Computed values

Crystal & Case & Theory & Remark & Wave number (harmonic) [cm^-1] & Harmonic frequency with H replaced by D [cm^-1] \\
\hline
hydroxylated α-cristobalite SiO$_{2}$(101) (single silanols, 4.9 OH/nm²) & band of the Mo-N stretch of N bonded to two C and Mo (one mode per cell) at the reacting site after the step O-H* + Mo(NtBu)2(NMe2)2 → O-Mo(NtBu)2(NMe2)* + HNMe2, simulation cell of 1.6 nm² & r2SCAN+rVV10 & such values missed their lab check in r2SCAN+rVV10; the product may have lower forms & 591 & 534 \\